Task: estimate the r2SCAN+rVV10 result for the reaction Si-O + HBr → Si-Br + H-O of one molecule with one Si-O bond in non-crystalline silicon oxycarbide containing 9 atom % C but no H (simulation cell Si<sub>42</sub>C<sub>10</sub>O<sub>64</sub>) (at one 1.68 Å bond picked for a low transition state, with the attacked Si bonded to 3 O and 1 C, and the leaving O to 2 Si at an angle of 125° to the bond, with the molecule beside it, before it reacts) (remark: the glass is a bond-switching model).
Answer: distance from the attacked Si to the leaving O 1.68 Å, distance from the attacked Si to the molecule's Br 4.96 Å, distance from the molecule's Br to the transferred H 1.43 Å and distance from the leaving O to the transferred H 3.77 Å

Task: estimate the r2SCAN+rVV10 result for the reaction Si-O + NH3 → Si-NH2 + H-O of one molecule with one Si-O bond in low-density amorphous SiO<sub>2</sub> network (at one 1.61 Å bond picked as typical, with the attacked Si bonded to 4 O, and the leaving O to 2 Si at an angle of 146° to the bond, at the transition state) (remark: the glass is a bond-switching model).
Answer: distance from the attacked Si to the leaving O 2.18 Å, distance from the attacked Si to the molecule's N 1.80 Å, distance from the molecule's N to the transferred H 1.58 Å and distance from the leaving O to the transferred H 1.02 Å